When Al₄ZnAg₃La₂ in P4̄m2, tetragonal is calculated with r2SCAN, the plasma frequency is 4.59 eV, the rms Fermi velocity is 5.85 ×10⁵ m/s, the resistivity times mean free path is 14.7 ×10⁻¹⁶ Ω m², the lowest plasma frequency is 3.75 eV, the highest plasma frequency is 4.95 eV and the resistivity times mean free path along best axis is 12.7 ×10⁻¹⁶ Ω m².
When CdNiTh in Cmcm, orthorhombic is calculated with r2SCAN, the plasma frequency is 4.06 eV, the rms Fermi velocity is 5.20 ×10⁵ m/s, the resistivity times mean free path is 16.4 ×10⁻¹⁶ Ω m², the lowest plasma frequency is 2.61 eV, the highest plasma frequency is 4.71 eV and the resistivity times mean free path along best axis is 12.4 ×10⁻¹⁶ Ω m².
We ran r2SCAN on Pt₈Ca₃Sr in R3m, rhombohedral and found that its plasma frequency is 4.42 eV, its rms Fermi velocity is 4.66 ×10⁵ m/s, its resistivity times mean free path is 12.9 ×10⁻¹⁶ Ω m², its lowest plasma frequency is 4.37 eV, its highest plasma frequency is 4.51 eV and its resistivity times mean free path along best axis is 12.6 ×10⁻¹⁶ Ω m².
When Y2CoCuGe4 in Amm2 is calculated with r2SCAN, the plasma frequency is 3.71 eV, the rms Fermi velocity is 5.09 ×10⁵ m/s, the resistivity times mean free path is 19.5 ×10⁻¹⁶ Ω m², the lowest plasma frequency is 2.70 eV, the highest plasma frequency is 4.23 eV and the resistivity times mean free path along best axis is 16.0 ×10⁻¹⁶ Ω m².
We ran r2SCAN on AuPdLa in Cmcm, orthorhombic and found that its plasma frequency is 3.51 eV, its rms Fermi velocity is 5.09 ×10⁵ m/s, its resistivity times mean free path is 21.0 ×10⁻¹⁶ Ω m², its lowest plasma frequency is 3.28 eV, its highest plasma frequency is 3.74 eV and its resistivity times mean free path along best axis is 18.1 ×10⁻¹⁶ Ω m².
We ran r2SCAN on Pd₂Y₃ in P4/mbm, tetragonal and found that its plasma frequency is 2.04 eV, its rms Fermi velocity is 2.47 ×10⁵ m/s, its resistivity times mean free path is 32.3 ×10⁻¹⁶ Ω m², its lowest plasma frequency is 1.61 eV, its highest plasma frequency is 2.71 eV and its resistivity times mean free path along best axis is 19.3 ×10⁻¹⁶ Ω m².
When Fe₄CaAs₃ in Pnma, orthorhombic is calculated with r2SCAN, the plasma frequency is 1.67 eV, the rms Fermi velocity is 1.87 ×10⁵ m/s, the resistivity times mean free path is 36.1 ×10⁻¹⁶ Ω m², the lowest plasma frequency is 1.12 eV, the highest plasma frequency is 2.29 eV and the resistivity times mean free path along best axis is 20.6 ×10⁻¹⁶ Ω m².
When NbZr₂Ge in P4/mmm, tetragonal is calculated with r2SCAN, the plasma frequency is 3.84 eV, the rms Fermi velocity is 3.60 ×10⁵ m/s, the resistivity times mean free path is 13.0 ×10⁻¹⁶ Ω m², the lowest plasma frequency is 3.24 eV, the highest plasma frequency is 4.10 eV and the resistivity times mean free path along best axis is 11.2 ×10⁻¹⁶ Ω m².